Crystal, Symmetry, Functional, Remark, Onset of direct absorption at 1 per μm [eV], Theoretical onset above band gap [eV], Onset of direct absorption at 10 per μm [eV], Direct absorption at 589 nm [per μm], Efficiency of an ideal solar cell 0.5 μm thick by direct absorption [%]
RbTlHg2F8, P2/m, r2SCAN shifted to the HSE06 gap, -, 4.17, 0.61, 5.13, 0.00, 0.0
BiMg2VO6, Cmcm, r2SCAN shifted to the HSE06 gap, -, 4.70, 0.01, 5.11, 0.00, 0.0
C13H12ClNO, P-1, r2SCAN+rVV10 shifted to the HSE06 gap, -, 4.46, 0.08, 4.55, 0.00, 0.0
AgScW2O8, P1, r2SCAN shifted to the HSE06 gap, -, 3.62, 0.23, 4.08, 0.00, 0.7
RbTlI2, R-3m, r2SCAN shifted to the HSE06 gap with spin–orbit coupling, -, 3.50, 0.07, 3.87, 0.00, 1.3
Na4Mn2(P2O7)F6, P2/c, r2SCAN+U shifted to the HSE06 gap, -, 3.59, 0.24, 4.74, 0.00, 0.3
C13H15NO6, P-1, r2SCAN+rVV10 shifted to the HSE06 gap, -, 3.87, 0.16, 4.71, 0.00, 0.1
Sc11Nb3O24, P1, r2SCAN shifted to the HSE06 gap, -, 4.91, 0.11, 5.15, 0.00, 0.0
C4H14Na2O9S4, Pc, r2SCAN+rVV10 shifted to the HSE06 gap, -, 5.36, 0.01, 6.59, 0.00, 0.0
BiF3, Pnma, r2SCAN shifted to the HSE06 gap, -, 6.93, 0.15, 6.95, 0.00, 0.0
Cs3Cm(PO4)2, P-3m1, r2SCAN shifted to the HSE06 gap, -, 6.81, 0.68, 7.78, 0.00, 0.0
Sr2Co(OH)6, P21/c, r2SCAN+U shifted to the HSE06 gap, -, 5.70, 0.96, 6.19, 0.00, 0.0
C8H7KO2S, P2_1/c, r2SCAN+rVV10 shifted to the HSE06 gap, -, 4.34, 0.03, 4.49, 0.00, 0.0
C16H15NO5S, P-1, r2SCAN+rVV10 shifted to the HSE06 gap, -, 3.67, 0.01, 3.68, 0.00, 0.6
LiHI, C2/m, r2SCAN+rVV10 shifted to the HSE06 gap, -, 6.17, 0.42, 6.31, 0.00, 0.0
scandium(III) phosphate (ScPO4), P6_422, r2SCAN shifted to the HSE06 gap, -, 6.96, 0.10, 7.02, 0.00, 0.0
K3ZnBr5, I4/mcm, r2SCAN+rVV10 shifted to the HSE06 gap, -, 4.96, 0.25, 5.69, 0.00, 0.0
K3NaPu2O9, P-3m1, r2SCAN shifted to the HSE06 gap, -, 2.87, 0.02, 3.11, 0.00, 6.1
BaZnFeF7, P21/c, r2SCAN+U shifted to the HSE06 gap, -, 5.09, 0.00, 6.46, 0.00, 0.0
Cs5CaNi4F15, P6_3/mmc, r2SCAN+U shifted to the HSE06 gap, -, 6.51, 0.18, 7.91, 0.00, 0.0
Cs5RbCl6, C2/m, r2SCAN+rVV10 shifted to the HSE06 gap, -, 6.31, 0.05, 6.75, 0.00, 0.0
C9H10HoNO9, P-1, r2SCAN+rVV10 shifted to the HSE06 gap, 4f levels left out, 3.75, 0.02, 3.79, 0.00, 0.4
K3AgCo2Br8, P-3m1, r2SCAN+U+rVV10 shifted to the HSE06 gap, -, 3.88, 0.42, 4.21, 0.00, 0.4
MgHfV2O6, P1, r2SCAN+U shifted to the HSE06 gap, -, 2.98, 0.03, 3.04, 0.00, 4.3
Mn(BF4)F, C2/c, r2SCAN+U shifted to the HSE06 gap, -, 6.86, 0.76, 6.92, 0.00, 0.0
NaInUCl6, P-31c, r2SCAN+U shifted to the HSE06 gap, -, 2.89, 0.15, 5.27, 0.00, 5.0
NaNiFeF6, P-31c, r2SCAN+U shifted to the HSE06 gap, -, 4.44, 0.03, 4.45, 0.00, 0.0
LiLa(CN2)2, P2_1/m, r2SCAN shifted to the HSE06 gap, -, 4.53, 0.26, 4.79, 0.00, 0.0
Rb2Np2O7, Imma, r2SCAN shifted to the HSE06 gap, -, 4.28, 0.80, 4.50, 0.00, 0.1
CsTaN2, I-42d, r2SCAN shifted to the HSE06 gap, -, 3.26, 0.07, 3.51, 0.00, 2.4
Ca3MgFe2(CO3)6, P-1, r2SCAN+U shifted to the HSE06 gap, -, 4.52, 0.51, 6.43, 0.00, 0.0
C18H14N2O4S, P-1, r2SCAN+rVV10 shifted to the HSE06 gap, -, 3.98, 0.04, 4.05, 0.00, 0.0